DFT results

According to DFT-HSE06, Sc₅PtAu₄(110) surface (#123) (7.1 Å thick film) has a vacuum work function of 3.60 eV. According to r2SCAN+SOC, AuAl(010) surface (#62) (3.5 Å thick film) has a vacuum work function of 4.41 eV.